Simulation summary

the aqueous equilibrium [Bi(SO4)(H2O)6]⁺ + SO4²⁻ ⇌ [Bi(SO4)2(H2O)6]⁻, ligand, in any protonation state: sulfate
functional: PBE0-D3(BJ)/SMD//B3LYP-D4 with no outer waters
remark: the same calculation in ωB97M-V/SMD missed its lab check; the method's mean absolute error on like measurements is 10.0 log units
log10 K_assoc at T = 25 °C: 10.0

formation of [PdBr(H2O)3]⁺ from [Pd(H2O)4]²⁺ and Br⁻ in water with loss of H2O
functional: ωB97M-V/SMD//B3LYP-D4 with no outer waters
remark: this method missed its lab check; the method's mean absolute error on like measurements is 9.3 log units
log10 K_assoc at T = 25 °C: 15.6
standard molar Gibbs energy of reaction at 25 °C: -89.0 kJ/mol

the aqueous equilibrium [Hg(C2H7NO)(H2O)3]²⁺ + C2H7NO ⇌ [Hg(C2H7NO)2]²⁺ + 3 H2O, ligand, in any protonation state: ethanolamine
functional: r2SCAN-D4/SMD//B3LYP-D4 with no outer waters
remark: the same calculation in ωB97M-V/SMD missed its lab check; the method's mean absolute error on like measurements is 10.1 log units
log10 K_assoc at T = 25 °C: 15.5

the aqueous equilibrium [Cu(C3H4N2)2]⁺ + C3H4N2 ⇌ [Cu(C3H4N2)3]⁺, ligand, in any protonation state: imidazole
functional: LC-ωPBE-D3(BJ)/SMD//B3LYP-D4 with no outer waters
remark: the same calculation in ωB97M-V/SMD missed its lab check; the method's mean absolute error on like measurements is 10.4 log units
log10 K_assoc at T = 25 °C: -0.8

the aqueous equilibrium [Pb(H2O)6]²⁺ + HPO4²⁻ ⇌ [Pb(HPO4)(H2O)5] + H2O, ligand, in any protonation state: phosphate
functional: PBE0-D3(BJ)/SMD//B3LYP-D4 with 12 explicit outer waters
remark: the same calculation in ωB97M-V/SMD missed its lab check; the method's mean absolute error on like measurements is 3.3 log units
log10 K_assoc at T = 25 °C: 6.9

aqueous equilibrium [Ga(C3H2O4)2(H2O)2]⁻ + C3H2O4²⁻ ⇌ [Ga(C3H2O4)3]³⁻ + 2 H2O, ligand, in any protonation state: malonate
functional: ωB97M-V/SMD//B3LYP-D4 with no outer waters
remark: this method missed its lab check; the method's mean absolute error on like measurements is 9.3 log units
log10 K_assoc at T = 25 °C: 12.5
standard molar Gibbs energy of reaction at 25 °C: -71.4 kJ/mol

aqueous equilibrium [Sc(H2O)7]³⁺ + C6H5O7³⁻ ⇌ [Sc(C6H5O7)(H2O)4] + 3 H2O, ligand, in any protonation state: citrate
functional: ωB97M-V/SMD//B3LYP-D4 with 12 explicit outer waters
remark: this method missed its lab check; the method's mean absolute error on like measurements is 2.5 log units
log10 K_assoc at T = 25 °C: 16.6
standard molar Gibbs energy of reaction at 25 °C: -94.7 kJ/mol

the aqueous equilibrium [Co(NO3)(H2O)5]²⁺ + NO3⁻ ⇌ [Co(NO3)2(H2O)4]⁺ + H2O, ligand, in any protonation state: nitrate
functional: ωB97M-V/SMD//B3LYP-D4 with 12 explicit outer waters
remark: this method missed its lab check; the method's mean absolute error on like measurements is 2.5 log units
log10 K_assoc at T = 25 °C: -1.0
standard molar Gibbs energy of reaction at 25 °C: 5.5 kJ/mol

[Cr(SO4)(H2O)5]⁺(aq) + SO4²⁻(aq) ⇌ [Cr(SO4)2(H2O)4]⁻(aq) + H2O, ligand, in any protonation state: sulfate
functional: PBE0-D3(BJ)/SMD//B3LYP-D4 with 12 explicit outer waters
remark: the same calculation in ωB97M-V/SMD missed its lab check; the method's mean absolute error on like measurements is 3.3 log units; a structure keeps a stray imaginary mode
log10 K_assoc at T = 25 °C: 7.0

reaction [Fe(H2O)6]³⁺ + C7H5O2⁻ ⇌ [Fe(C7H5O2)(H2O)5]²⁺ + H2O in aqueous solution, ligand, in any protonation state: benzoate
functional: r2SCAN-D4/SMD//B3LYP-D4 with no outer waters
remark: the same calculation in ωB97M-V/SMD missed its lab check; the method's mean absolute error on like measurements is 10.1 log units
log10 K_assoc at T = 25 °C: 16.8

[Hg(C3H4N2)(H2O)5]²⁺ + C3H4N2 = [Hg(C3H4N2)2(H2O)3]²⁺ + 2 H2O (aqueous), ligand, in any protonation state: imidazole
functional: PBE0-D3(BJ)/SMD//B3LYP-D4 with 12 explicit outer waters
remark: the same calculation in ωB97M-V/SMD missed its lab check; the method's mean absolute error on like measurements is 3.3 log units
log10 K_assoc at T = 25 °C: 10.7

[Pt(C2H8N2)(H2O)2]²⁺ + C2H8N2 = [Pt(C2H8N2)2]²⁺ + 2 H2O (aqueous), ligand, in any protonation state: ethylenediamine
functional: PBE0-D3(BJ)/SMD//B3LYP-D4 with no outer waters
remark: the same calculation in ωB97M-V/SMD missed its lab check; the method's mean absolute error on like measurements is 10.0 log units
log10 K_assoc at T = 25 °C: 31.3

reaction [V(H2O)6]³⁺ + C2H3O2⁻ ⇌ [V(C2H4O2)(OH)(H2O)4]²⁺ + H2O in aqueous solution, ligand, in any protonation state: acetate
functional: r2SCAN-D4/SMD//B3LYP-D4 with no outer waters
remark: the same calculation in ωB97M-V/SMD missed its lab check; the method's mean absolute error on like measurements is 10.1 log units
log10 K_assoc at T = 25 °C: 17.2

the aqueous equilibrium [Cu(C2H3O2)2]⁻ + C2H3O2⁻ ⇌ [Cu(C2H3O2)3]²⁻, ligand, in any protonation state: acetate
functional: PBE0-D3(BJ)/SMD//B3LYP-D4 with 12 explicit outer waters
remark: the same calculation in ωB97M-V/SMD missed its lab check; the method's mean absolute error on like measurements is 3.3 log units
log10 K_assoc at T = 25 °C: -0.5

[Bi(H2O)8]³⁺(aq) + Br⁻(aq) ⇌ [BiBr(H2O)7]²⁺(aq) + H2O
functional: PBE0-D3(BJ)/SMD//B3LYP-D4 with no outer waters
remark: the same calculation in ωB97M-V/SMD missed its lab check; the method's mean absolute error on like measurements is 10.0 log units
log10 K_assoc at T = 25 °C: 10.0